DFT results

(101)-oriented alpha-cristobalite SiO2 with 4.9 Q3 Si-OH surface sites per nm², band of the bend of OH bonded to Si (mixed with the Si-O stretch of OH bonded to Si; one mode per cell) at the reacting site before the step O-MoCl4* + SiH4 → O-MoHCl3* + SiH3Cl (earlier: MoCl5 binds at O-H and loses Cl as HCl), computational cell 1.6 nm² in area / r2SCAN+rVV10 / share of the named motion in the band: 49 %
Si(001)-2×1 with adsorbed H on all spectator sites, band of the rock of GeH2 bonded to two Ge (mixed with the motion of the slab's own bonds; rock of GeH3 bonded to Ge; one mode per cell) at the reacting site after the step Ge2H6(g) → Ge2H5* + H* (at the two atoms of one dimer (bare Si and bare Ge)), computational cell 2.4 nm² in area / r2SCAN+rVV10 (remark: the product may have lower forms; less sure, as it couples to atoms that were held) / share of the named motion in the band: 63 %